Simulation summary

| Formula | Space group | System | Functional | MLIP molecular adsorption energy of CO (MLIP-relaxed structures) [eV] |
|---|---|---|---|---|
| TiWB | Cmcm | (010) surface | PET-MAD | -3.94 |
| Mn6Co5Ge | No. 156 | (0001) surface plane | PET-MAD | -2.46 |
| tetragonal WSi2 | No. 139 | (110) surface plane | PET-MAD | -2.50 |